Calculated properties

4H-SiC channel with an a-Al<sub>0.5</sub>Sc<sub>0.5</sub>O<sub>0.91</sub>N<sub>0.39</sub> dielectric by dielectric-dependent PBE0 (remark: a learned potential made the glass) → calculated insulator bandgap E<sub>g</sub> 4.89 eV
GaN channel with an a-GeO<sub>1.45</sub>N<sub>0.36</sub> dielectric by dielectric-dependent PBE0 (remark: a learned potential made the glass) → calculated insulator bandgap E<sub>g</sub> 4.93 eV
4H-SiC channel with an a-Sr<sub>0.5</sub>Ta<sub>0.5</sub>O<sub>1.5</sub>N<sub>0.17</sub> dielectric by dielectric-dependent PBE0 (remark: a learned potential made the glass) → calculated insulator bandgap E<sub>g</sub> 5.61 eV
amorphous Sc0.6Ti0.4O1.24N0.31 on 4H-SiC by dielectric-dependent PBE0 (remark: a learned potential made the glass) → calculated insulator bandgap E<sub>g</sub> 4.02 eV
amorphous Ta0.8Si0.2O2.06N0.23 on 4H-SiC by dielectric-dependent PBE0 (remark: a learned potential made the glass) → calculated insulator bandgap E<sub>g</sub> 5.19 eV
amorphous Al0.9Sc0.1O0.91N0.39 on 4H-SiC by dielectric-dependent PBE0 (remark: a learned potential made the glass) → calculated insulator bandgap E<sub>g</sub> 5.35 eV
amorphous MgO on GaN by dielectric-dependent PBE0 (remark: a learned potential made the glass) → calculated insulator bandgap E<sub>g</sub> 5.66 eV
GaN channel with an a-Al<sub>2</sub>Hf<sub>2</sub>O<sub>7</sub> dielectric by dielectric-dependent PBE0 (remark: a learned potential made the glass) → calculated insulator bandgap E<sub>g</sub> 6.64 eV